DFT results

rev-vdW-DF2 run on SiO2(101) (α-cristobalite, 4.9 single silanols/nm²), band of the symmetric C-H stretch of CH2 bonded to C and N (mixed with the symmetric C-H stretch of CH3 bonded to N; the lower in wavenumber of 2 such; one mode per cell) at the reacting site after the step O-H* + Hf(NEtMe)4 → O-Hf(NEtMe)3* + HNEtMe, 1.6 nm² cell (remark: not checked against measurements; the product may have lower forms) finished: IR band intensity per simulation cell (electric field along the surface normal) = 6.5 km/mol